At the rev-vdW-DF2 level, Ti(cyclo[CCHCHCHCHCH])(C6H6) adsorbed on Si-terminated C49-TiSi2(021) (axes a < c < b) shows a shortest bond from adsorbate Ti to surface Si of 2.48 Å, a shortest bond from adsorbate Ti to surface Ti of 2.87 Å, a shortest bond from adsorbate C to surface Si of 2.12 Å, a shortest bond from adsorbate C to surface Ti of 2.41 Å, a longest Ti-C bond length within the adsorbate of 2.43 Å and a longest C-C bond length within the adsorbate of 1.45 Å.